crystal; system; method; remark; result
isolated neutral Sc–Sb atom pair; lowest electronic state found, positive if the Sb end is positive; scalar-relativistic r2SCAN; -; "permanent dipole moment (PDM) at R = 0.25 Å 0.51 D; permanent dipole moment (PDM) at R = 0.3 Å 2.20 D; permanent dipole moment (PDM) at R = 0.35 Å 1.34 D; permanent dipole moment (PDM) at R = 0.4 Å -3.01 D; permanent dipole moment (PDM) at R = 0.45 Å -3.52 D; permanent dipole moment (PDM) at R = 0.5 Å -5.11 D"
isolated neutral H–Pd atom pair; lowest electronic state found, positive if the Pd end is positive; scalar-relativistic r2SCAN; -; "permanent dipole moment (PDM) at R = 0.25 Å 0.47 D; permanent dipole moment (PDM) at R = 0.3 Å 0.56 D; permanent dipole moment (PDM) at R = 0.35 Å 0.63 D; permanent dipole moment (PDM) at R = 0.4 Å 0.68 D; permanent dipole moment (PDM) at R = 0.45 Å 0.72 D; permanent dipole moment (PDM) at R = 0.5 Å 0.74 D"
gaseous α-terpinene; name: 1-isopropyl-4-methyl-1,3-cyclohexadiene; ωB97M-V without VV10//ωB97X-D3(BJ); -; "μ_tot 0.65 D; mean static electronic polarizability ⟨α⟩ 18.4 Å^3"
gaseous RuH(NHSi(NH2)3)(C2H5)Cp(CO); -; ωB97X-D3(BJ); a species has a lower, rearranged form; μ_tot 2.71 D
gaseous Al2(C5H10N)2H4 (C5H10N has SMILES C1CC[N-]CC1); from the crystal with space group P21/c, 2 formula units per primitive cell; rev-vdW-DF2; -; "total dipole moment μ_tot 0.00 D; harmonic wavenumber of the lowest-frequency vibrational mode 11 1/cm; mean Al-N bond length 1.974 angstrom"
an isolated pair of neutral He and Pb atoms; lowest electronic state found, positive if the Pb end is positive; scalar-relativistic r2SCAN; -; "permanent dipole moment (PDM) at R = 0.35 Å -0.61 D; permanent dipole moment (PDM) at R = 0.4 Å -0.58 D; permanent dipole moment (PDM) at R = 0.45 Å -0.57 D; permanent dipole moment (PDM) at R = 0.5 Å -0.63 D; permanent dipole moment (PDM) at R = 0.6 Å -1.02 D; permanent dipole moment (PDM) at R = 0.7 Å -1.69 D"
gaseous Zn(OH)(acac); name: (acetylacetonato)(hydroxo)zinc; ωB97M-V without VV10//ωB97X-D3(BJ); -; μ_tot 4.86 D
gaseous GeMe3(OH); name: hydroxytrimethylgermane; ωB97M-V without VV10//ωB97X-D3(BJ); -; μ_tot 1.81 D
gaseous CH3N(CH3)Si(N(CH3)2)(SiH3)N(CH3)CH3; -; ωB97X-D3(BJ); -; μ_tot 1.64 D
gaseous Hf(NMe2)4(NMe3); -; PBE0-D3(BJ); -; "molecular dipole 3.40 D; energy of the highest-lying occupied molecular orbital -5.06 eV; computed HOMO-LUMO separation 4.71 eV; ZPE 1175.8 kJ/mol; S°(298 K) 733 J/(mol K); strongest infrared absorption peak, harmonic wavenumber 2942 1/cm"
gaseous W(CO)(NH3); name: ammine(carbonyl)tungsten; ωB97M-V without VV10//ωB97X-D3(BJ); -; μ_tot 5.82 D
gaseous CrO2HEt; name: ethylhydridodioxochromium; ωB97M-V without VV10//ωB97X-D3(BJ); -; μ_tot 4.93 D